DFT results

[r2SCAN meta-GGA] Ge2 In2 Y5 (Cmce, No. 64): absorptive part ε2 of the interband dielectric function averaged from 800 to 2500 nm = 30
[r2SCAN meta-GGA] Ag1 Au4 Ba1 (F-43m, No. 216): per-atom electron population of the occupied Ba(5p) states = 6.0, Ba 5p-band center vs. EF (occupied states) = -13.65 eV, per-atom electron population of the occupied Ag(4d) states = 9.9, Ag 4d-band center vs. EF (occupied states) = -4.57 eV, per-atom electron population of the occupied Au(5d) states = 9.8, Au 5d-band center vs. EF (occupied states) = -4.75 eV
[r2SCAN meta-GGA] Li2ErYSe4 (P2/m): electron effective mass me* at 7° from c = 0.43 mₑ, electron m* (∥ b) = 0.45 mₑ, me* (7° from a*) = 0.59 mₑ
[r2SCAN+rVV10] U3NbSb5 (P63/mcm): density of states at the Fermi level with spin-orbit coupling = 0.73 per eV per atom
[r2SCAN meta-GGA] Al2 Ir2 Mn2 Ta1 Ti1 (P-4m2, No. 115): normalized volume derivative of the magnetic moment, (V/M)(dM/dV) = 3.24, inverse volume compressibility = 228 GPa
[r2SCAN meta-GGA] Ce3Ni2Si4 (C2/m): E_f = -0.8 eV per atom
[r2SCAN+rVV10 shifted to the HSE06 gap] ordered RbPbAs0.5P0.5 (P3m1, No. 156): zero-frequency electronic refractive index = 3.18, high-frequency dielectric constant = 10.1, refractive index at 589 nm = 3.86, zero-frequency electronic birefringence Δn(0) = 0.428, refractive-index anisotropy at 589 nm = 1.272, direct absorption onset at α = 1 μm⁻¹ = 0.93 eV
[r2SCAN+U+rVV10] KFeBr3 (Pnma): E_hull = 0.0 meV/atom, calculated density = 4.08 g/cm3